Computed values

According to r²SCAN+rVV10, a shorted TiN/PbZr0.5Ti0.5O3/TiN ferroelectric capacitor (tetragonal P4mm film, all layers (001)-oriented) (17 cation planes thick, ending in PbO, ordered alloy, rock-salt TiN strained to fit the film, abrupt single-domain model) (remark: this method missed its lab check; the electrode is strained by up to 5.5%; sensitive to spin; a band edge is near the Fermi level in r2SCAN+rVV10, so carriers may spill into the film; includes any change in the interface's bonding) has an effective interfacial screening length of -0.030 Å.

According to r²SCAN+rVV10, polar o-phase (Pca21) Hf0.5Zr0.5O2(001) with HfN(110) top and bottom contacts shorted together (8 cation layers, ordered alloy, rock-salt HfN strained to match the film, abrupt interfaces, single domain, polarization referenced to cubic fluorite) (remark: this method missed its lab check; the electrode is strained by up to 5.1%; includes any change in the interface's bonding) has an effective interfacial screening length of 0.051 Å.